Computed values

tetragonal Si3C [P-4m2, no. 115] by DFT-PBEsol → volume 14.6 Å³/atom
SnSi2Ge3 [Imm2] by DFT-PBE → formation energy 0.07 eV/atom
orthorhombic TiZr2HfO8 [C222, no. 21] by MACE-MPA-0 (machine-learned potential) → volume 14.0 Å³/atom
Ti2SiGeO8 [Immm], Nb substituting for Ti, 1 in 6 by DFT-PBEsol → lattice constant a 5.699 Å, lattice constant b 6.360 Å, lattice constant c 6.366 Å, mean distance from the doped site to its 6 nearest neighbours 1.972 Å, change in volume per atom 1.229 %
WMoSe4 [P-6m2], neutral Li interstitial, 24-atom cell, from the pure elements by DFT-PBE (remark: doubtful: it includes the strain energy of another functional's geometry) → formation energy -0.14 eV
monoclinic Ga2AlIn2As4Sb [Cm, no. 8] by DFT-PBE → highest zone-centre vibration of the computed cell 332.9 cm⁻¹, energy of mixing from In2Ga3As4Sb and In2Al3As4Sb in the Cm structure 0.767 meV/atom
rhombohedral InKS2 [R-3m, no. 166], (11-20) surface plane, thickness t = 3.9 Å by PBE0@PBE → ionization potential 6.36 eV
monoclinic BiCdS2Br [C2/m, no. 12], (100) surface plane, thickness t = 6.6 Å by DFT-PBE → ionization potential 5.01 eV